Calculated properties

With r2SCAN+rVV10, we obtain for Rb3Sc2CrTe6 [C2/m] an average Bader volume of Rb of 29.1 Å3, an average Bader volume of Sc of 12.0 Å3, an average Bader volume of Cr of 13.0 Å3 and an average Bader volume of Te of 44.6 Å3.
With r2SCAN, we obtain for MgGa [Pmma, #51] an average Bader volume of Mg of 6.7 Å3 and an average Bader volume of Ga of 30.4 Å3.
Calculations on KGdTa2O7 [P4/mmm, #123] with r2SCAN yield an average Bader volume of K of 23.0 Å3, an average Bader volume of Gd of 14.4 Å3, an average Bader volume of Ta of 9.4 Å3 and an average Bader volume of O of 15.2 Å3.
With r2SCAN, we obtain for K3CaIrO6 [R-3c, #167] an average Bader volume of K of 19.3 Å3, an average Bader volume of Ca of 12.9 Å3, an average Bader volume of Ir of 10.0 Å3 and an average Bader volume of O of 16.0 Å3.
Calculations on Sc2ZrCu [P4/mmm, #123] with r2SCAN yield an average Bader volume of Sc of 13.3 Å3, an average Bader volume of Zr of 31.2 Å3 and an average Bader volume of Cu of 23.9 Å3.
Calculations on Sc2Cu2In [P4/mbm, #127] with r2SCAN yield an average Bader volume of Sc of 11.6 Å3, an average Bader volume of Cu of 20.1 Å3 and an average Bader volume of In of 26.1 Å3.
Calculations on Mn3Fe2Cr(PO4)6 [P1, #1] with r2SCAN+U yield an average Bader volume of Mn of 7.4 Å3, an average Bader volume of Fe of 9.9 Å3, an average Bader volume of Cr of 7.5 Å3, an average Bader volume of P of 2.8 Å3 and an average Bader volume of O of 14.8 Å3.
With r2SCAN, we obtain for Ti2Ni3Al [P4/mmm, #123] an average Bader volume of Ti of 9.8 Å3, an average Bader volume of Ni of 16.8 Å3 and an average Bader volume of Al of 7.2 Å3.
Calculations on CsGd(SeO4)2 [P-3, #147] with r2SCAN yield an average Bader volume of Cs of 37.6 Å3, an average Bader volume of Gd of 15.0 Å3, an average Bader volume of Se of 8.5 Å3 and an average Bader volume of O of 18.8 Å3.
Calculations on Y3IrGa3 [C2/m, #12] with r2SCAN yield an average Bader volume of Y of 16.9 Å3, an average Bader volume of Ir of 27.5 Å3 and an average Bader volume of Ga of 25.0 Å3.
Calculations on Ca3Ag2In7 [R-3m, #166] with r2SCAN yield an average Bader volume of Ca of 16.7 Å3, an average Bader volume of Ag of 24.2 Å3 and an average Bader volume of In of 29.2 Å3.
Calculations on Y2Co15Al2 [R-3m, #166] with r2SCAN yield an average Bader volume of Y of 14.1 Å3, an average Bader volume of Co of 13.4 Å3 and an average Bader volume of Al of 7.3 Å3.
With r2SCAN, we obtain for Ni3ZnGa3 [Ia-3d, #230] an average Bader volume of Ni of 12.4 Å3, an average Bader volume of Zn of 12.3 Å3 and an average Bader volume of Ga of 13.7 Å3.
With r2SCAN+rVV10, we obtain for C12H8Cl2N2O4S [P-1, #2] an average Bader volume of C of 10.6 Å3, an average Bader volume of H of 5.8 Å3, an average Bader volume of O of 16.4 Å3, an average Bader volume of N of 10.2 Å3, an average Bader volume of S of 5.5 Å3 and an average Bader volume of Cl of 31.4 Å3.
With r2SCAN+U, we obtain for Ag2CuP2O7 [C2/c] an average Bader volume of Ag of 18.0 Å3, an average Bader volume of Cu of 13.2 Å3, an average Bader volume of P of 2.9 Å3 and an average Bader volume of O of 15.2 Å3.
Calculations on C18H24N2O4 [P-1, #2] with r2SCAN+rVV10 yield an average Bader volume of C of 9.1 Å3, an average Bader volume of H of 6.1 Å3, an average Bader volume of O of 17.3 Å3 and an average Bader volume of N of 14.7 Å3.
Calculations on C9H4Cl6O4 [P21, #4] with r2SCAN+rVV10 yield an average Bader volume of C of 6.4 Å3, an average Bader volume of H of 3.3 Å3, an average Bader volume of O of 16.6 Å3 and an average Bader volume of Cl of 29.4 Å3.
With r2SCAN, we obtain for Hf5ZnSn3 [P63/mcm, #193] an average Bader volume of Hf of 16.6 Å3, an average Bader volume of Zn of 18.8 Å3 and an average Bader volume of Sn of 27.6 Å3.
Calculations on NaCaBiCl6 [P-31c] with r2SCAN+rVV10 yield an average Bader volume of Na of 9.6 Å3, an average Bader volume of Ca of 13.0 Å3, an average Bader volume of Bi of 20.2 Å3 and an average Bader volume of Cl of 34.2 Å3.
With r2SCAN, we obtain for sodalite-type ZnO an average Bader volume of Zn of 12.3 Å3 and an average Bader volume of O of 15.5 Å3.
With r2SCAN, we obtain for Mg5Pd2AuIn2 [P4/mbm, #127] an average Bader volume of Mg of 6.7 Å3, an average Bader volume of Pd of 31.6 Å3, an average Bader volume of Au of 38.4 Å3 and an average Bader volume of In of 30.9 Å3.
With r2SCAN, we obtain for HfSi2O6 [C2/c] an average Bader volume of Hf of 10.2 Å3, an average Bader volume of Si of 2.7 Å3 and an average Bader volume of O of 16.1 Å3.
Calculations on Ba4BiAsBr2 [P2/m, #10] with r2SCAN+rVV10 yield an average Bader volume of Ba of 31.1 Å3, an average Bader volume of Bi of 58.8 Å3, an average Bader volume of As of 49.4 Å3 and an average Bader volume of Br of 45.0 Å3.
Calculations on BaPt2Sn [Pmmn] with r2SCAN yield an average Bader volume of Ba of 28.0 Å3, an average Bader volume of Pt of 26.3 Å3 and an average Bader volume of Sn of 23.1 Å3.
Calculations on CaHgO2 [R-3m] with r2SCAN yield an average Bader volume of Ca of 11.9 Å3, an average Bader volume of Hg of 25.1 Å3 and an average Bader volume of O of 16.0 Å3.
Calculations on Mg2ScTi3S8 [R-3m, #166] with r2SCAN yield an average Bader volume of Mg of 6.4 Å3, an average Bader volume of Sc of 10.0 Å3, an average Bader volume of Ti of 9.9 Å3 and an average Bader volume of S of 29.0 Å3.
With r2SCAN, we obtain for La3Mn4Sn4 [Immm, #71] an average Bader volume of La of 24.1 Å3, an average Bader volume of Mn of 17.9 Å3 and an average Bader volume of Sn of 32.3 Å3.
Calculations on YAu2In2 [Pmmn, #59] with r2SCAN yield an average Bader volume of Y of 15.8 Å3, an average Bader volume of Au of 27.3 Å3 and an average Bader volume of In of 23.0 Å3.
With r2SCAN, we obtain for Sr12Au6In [Im-3, #204] an average Bader volume of Sr of 26.8 Å3, an average Bader volume of Au of 44.6 Å3 and an average Bader volume of In of 80.0 Å3.
Calculations on Na2Cu2MnTe4 [C2/m, #12] with r2SCAN yield an average Bader volume of Na of 10.4 Å3, an average Bader volume of Cu of 14.9 Å3, an average Bader volume of Mn of 13.3 Å3 and an average Bader volume of Te of 40.1 Å3.
With r2SCAN+rVV10, we obtain for C15H13Cl3N4O3S [P-1, #2] an average Bader volume of C of 8.3 Å3, an average Bader volume of H of 5.9 Å3, an average Bader volume of O of 14.5 Å3, an average Bader volume of N of 14.1 Å3, an average Bader volume of S of 29.8 Å3 and an average Bader volume of Cl of 31.5 Å3.
Calculations on Ca4AuBi2 [R-3m, #166] with r2SCAN+rVV10 yield an average Bader volume of Ca of 16.1 Å3, an average Bader volume of Au of 35.8 Å3 and an average Bader volume of Bi of 56.4 Å3.